G0W0@ωB97X-D3(BJ)//ωB97X-D3(BJ) predicts that gaseous TaCl4(NHtBu) (name: (tert-butylamido)tetrachlorotantalum) (remark: not checked against measurements) has a binding energy of occupied level 19 (counted from the highest, with levels of like energy grouped) of 16.9 eV, a binding energy of occupied level 20 (counted from the highest, with levels of like energy grouped) of 19.3 eV, a binding energy of occupied level 21 (counted from the highest, with levels of like energy grouped) of 23.0 eV, a binding energy of occupied level 22 (counted from the highest, with levels of like energy grouped) of 24.3 eV, a binding energy of occupied level 23 (counted from the highest, with levels of like energy grouped) of 24.4 eV and a binding energy of occupied level 24 (counted from the highest, with levels of like energy grouped) of 24.8 eV.
G0W0@ωB97X-D3(BJ)//ωB97X-D3(BJ) gives gaseous Si(nPr)(OMe)3 (name: trimethoxy(propyl)silane) a binding energy of occupied level 19 (counted from the highest, with levels of like energy grouped) of 19.6 eV.
G0W0@ωB97X-D3(BJ)//ωB97X-D3(BJ) predicts that gaseous RuCl(NH2) (name: amidochlororuthenium) (remark: not checked against measurements) has a binding energy of occupied level 19 (counted from the highest, with levels of like energy grouped) of 25.9 eV and a binding energy of occupied level 20 (counted from the highest, with levels of like energy grouped) of 26.6 eV.
G0W0@ωB97X-D3(BJ)//ωB97X-D3(BJ) predicts that gaseous Hf(NMe2)3(O2CH) (name: tris(dimethylamido)(formato)hafnium) (remark: not checked against measurements) has a binding energy of occupied level 19 (counted from the highest, with levels of like energy grouped) of 20.2 eV, a binding energy of occupied level 20 (counted from the highest, with levels of like energy grouped) of 22.7 eV, a binding energy of occupied level 21 (counted from the highest, with levels of like energy grouped) of 26.9 eV, a binding energy of occupied level 22 (counted from the highest, with levels of like energy grouped) of 30.4 eV and a binding energy of occupied level 23 (counted from the highest, with levels of like energy grouped) of 33.4 eV.
G0W0@ωB97X-D3(BJ)//ωB97X-D3(BJ) gives gaseous MoCl5(NHMe) (name: pentachloro(methylamido)molybdenum) (remark: not checked against measurements) a binding energy of occupied level 19 (counted from the highest, with levels of like energy grouped) of 25.1 eV and a binding energy of occupied level 20 (counted from the highest, with levels of like energy grouped) of 28.6 eV.
G0W0@ωB97X-D3(BJ)//ωB97X-D3(BJ) predicts that gaseous Co(EtCp) (name: (ethylcyclopentadienyl)cobalt) (remark: not checked against measurements) has a binding energy of occupied level 19 (counted from the highest, with levels of like energy grouped) of 17.1 eV, a binding energy of occupied level 20 (counted from the highest, with levels of like energy grouped) of 17.5 eV, a binding energy of occupied level 21 (counted from the highest, with levels of like energy grouped) of 20.1 eV, a binding energy of occupied level 22 (counted from the highest, with levels of like energy grouped) of 21.8 eV, a binding energy of occupied level 23 (counted from the highest, with levels of like energy grouped) of 24.4 eV and a binding energy of occupied level 24 (counted from the highest, with levels of like energy grouped) of 26.4 eV.
G0W0@ωB97X-D3(BJ)//ωB97X-D3(BJ) gives gaseous P(NH2)(OtBu)2 (name: aminobis(tert-butoxy)phosphine) (remark: not checked against measurements) a binding energy of occupied level 19 (counted from the highest, with levels of like energy grouped) of 20.2 eV, a binding energy of occupied level 20 (counted from the highest, with levels of like energy grouped) of 22.4 eV, a binding energy of occupied level 21 (counted from the highest, with levels of like energy grouped) of 25.0 eV, a binding energy of occupied level 22 (counted from the highest, with levels of like energy grouped) of 27.1 eV, a binding energy of occupied level 23 (counted from the highest, with levels of like energy grouped) of 30.5 eV and a binding energy of occupied level 24 (counted from the highest, with levels of like energy grouped) of 31.5 eV.
G0W0@ωB97X-D3(BJ)//ωB97X-D3(BJ) predicts that gaseous WCl4(NH2) (name: amidotetrachlorotungsten) (remark: not checked against measurements) has a binding energy of occupied level 19 (counted from the highest, with levels of like energy grouped) of 25.3 eV and a binding energy of occupied level 20 (counted from the highest, with levels of like energy grouped) of 27.6 eV.
G0W0@ωB97X-D3(BJ)//ωB97X-D3(BJ) gives gaseous Fe(C4H6)(CO)3 (name: (butadiene)tricarbonyliron) (remark: not checked against measurements) a binding energy of occupied level 19 (counted from the highest, with levels of like energy grouped) of 19.2 eV, a binding energy of occupied level 20 (counted from the highest, with levels of like energy grouped) of 20.9 eV, a binding energy of occupied level 21 (counted from the highest, with levels of like energy grouped) of 23.0 eV, a binding energy of occupied level 22 (counted from the highest, with levels of like energy grouped) of 26.1 eV and a binding energy of occupied level 23 (counted from the highest, with levels of like energy grouped) of 34.6 eV.
G0W0@ωB97X-D3(BJ)//ωB97X-D3(BJ) predicts that gaseous Rh(EtCp)(C2H4) (name: (ethylcyclopentadienyl)(ethylene)rhodium) (remark: not checked against measurements) has a binding energy of occupied level 19 (counted from the highest, with levels of like energy grouped) of 22.5 eV, a binding energy of occupied level 20 (counted from the highest, with levels of like energy grouped) of 23.3 eV, a binding energy of occupied level 21 (counted from the highest, with levels of like energy grouped) of 24.7 eV and a binding energy of occupied level 22 (counted from the highest, with levels of like energy grouped) of 27.0 eV.
G0W0@ωB97X-D3(BJ)//ωB97X-D3(BJ) gives gaseous Ta(allyl)Cl4 (name: (allyl)tetrachlorotantalum) (remark: not checked against measurements) a binding energy of occupied level 19 (counted from the highest, with levels of like energy grouped) of 25.2 eV and a binding energy of occupied level 20 (counted from the highest, with levels of like energy grouped) of 26.1 eV.
G0W0@ωB97X-D3(BJ)//ωB97X-D3(BJ) gives gaseous WOCl4(thf) (name: tetrachlorooxo(tetrahydrofuran)tungsten) (remark: not checked against measurements) a binding energy of occupied level 19 (counted from the highest, with levels of like energy grouped) of 18.0 eV, a binding energy of occupied level 20 (counted from the highest, with levels of like energy grouped) of 18.0 eV, a binding energy of occupied level 21 (counted from the highest, with levels of like energy grouped) of 20.6 eV, a binding energy of occupied level 22 (counted from the highest, with levels of like energy grouped) of 20.6 eV, a binding energy of occupied level 23 (counted from the highest, with levels of like energy grouped) of 24.6 eV and a binding energy of occupied level 24 (counted from the highest, with levels of like energy grouped) of 24.6 eV.
G0W0@ωB97X-D3(BJ)//ωB97X-D3(BJ) predicts that gaseous MoCl4(OiPr) (name: tetrachloro(isopropoxo)molybdenum) (remark: not checked against measurements) has a binding energy of occupied level 19 (counted from the highest, with levels of like energy grouped) of 14.7 eV, a binding energy of occupied level 20 (counted from the highest, with levels of like energy grouped) of 15.0 eV, a binding energy of occupied level 21 (counted from the highest, with levels of like energy grouped) of 16.3 eV, a binding energy of occupied level 22 (counted from the highest, with levels of like energy grouped) of 16.8 eV, a binding energy of occupied level 23 (counted from the highest, with levels of like energy grouped) of 18.0 eV and a binding energy of occupied level 24 (counted from the highest, with levels of like energy grouped) of 20.7 eV.
G0W0@ωB97X-D3(BJ)//ωB97X-D3(BJ) gives gaseous ZrCl3(dmae) (name: trichloro(2-dimethylaminoethoxo)zirconium) (remark: not checked against measurements) a binding energy of occupied level 19 (counted from the highest, with levels of like energy grouped) of 23.7 eV, a binding energy of occupied level 20 (counted from the highest, with levels of like energy grouped) of 24.1 eV, a binding energy of occupied level 21 (counted from the highest, with levels of like energy grouped) of 24.1 eV, a binding energy of occupied level 22 (counted from the highest, with levels of like energy grouped) of 29.6 eV, a binding energy of occupied level 23 (counted from the highest, with levels of like energy grouped) of 30.7 eV and a binding energy of occupied level 24 (counted from the highest, with levels of like energy grouped) of 38.0 eV.
G0W0@ωB97X-D3(BJ)//ωB97X-D3(BJ) gives gaseous c-C4F6 (name: hexafluorocyclobutene) (remark: not checked against measurements) a binding energy of occupied level 19 (counted from the highest, with levels of like energy grouped) of 40.1 eV.
G0W0@ωB97X-D3(BJ)//ωB97X-D3(BJ) predicts that gaseous Ti(OiPr)4 (name: tetraisopropoxotitanium (TTIP)) (remark: not checked against measurements) has a binding energy of occupied level 19 (counted from the highest, with levels of like energy grouped) of 24.2 eV and a binding energy of occupied level 20 (counted from the highest, with levels of like energy grouped) of 29.7 eV.
G0W0@ωB97X-D3(BJ)//ωB97X-D3(BJ) predicts that gaseous NbCl5(py) (name: pentachloro(pyridine)niobium) (remark: not checked against measurements) has a binding energy of occupied level 19 (counted from the highest, with levels of like energy grouped) of 18.8 eV, a binding energy of occupied level 20 (counted from the highest, with levels of like energy grouped) of 21.5 eV, a binding energy of occupied level 21 (counted from the highest, with levels of like energy grouped) of 24.2 eV, a binding energy of occupied level 22 (counted from the highest, with levels of like energy grouped) of 24.2 eV, a binding energy of occupied level 23 (counted from the highest, with levels of like energy grouped) of 24.8 eV and a binding energy of occupied level 24 (counted from the highest, with levels of like energy grouped) of 25.1 eV.